reaction Mo(PhEt)2* → Mo(cyclo[C(CHCH3)CHCHCHCHCH])(PhEt)* + H* on Mo(321) precovered with 9.0 NH per nm², 1.67 nm² cell, PhEt: ethylbenzene
functional: r2SCAN+rVV10//rev-vdW-DF2
remark: the same calculation in rev-vdW-DF2 missed its lab check on clean surfaces' barriers; the layer rearranges into a higher form than its reference, and a lower one may exist; the search may have missed a lower arrangement of the layer
activation energy from the adsorbed reactant: 1.08 eV
Ea,app (from the gas-phase reactant): 0.22 eV

SiO2 (amorphous, dried, strained and exposed Si, free OH: 1.4/nm²), Si atom (bonded to 3 O and C) of intact adsorbed (3-aminopropyl)triethoxysilane, θ = 0.69 nm⁻²
functional: PBEsol ΔSCF on r2SCAN+rVV10 geometries
remark: not checked against measurements; one small patch, and a learned potential made the glass; the surface is metastable, as it has a lower form
core-level Si 2p3/2 binding-energy shift (relative to Si bonded to 3 O and C in gaseous APTES): 0.89 eV